Compound  System  Theory  Remark  Energy of the final configuration relative to an isolated uncharged passivated centre and one H2O molecule in vacuum [eV]
germanium dangling bond with two O back-bonds and one Ge back-bond near the GeO2/Ge(001) interface (model no. 2)  1.1 Å into the amorphous GeO2 from interface 1, total charge 0, reaction: Ge-H + H2O → Ge-OH + H2  HISS  one path at one site in one model; an end point may not be fully relaxed; the path dips below its end; not checked against measurements  0.42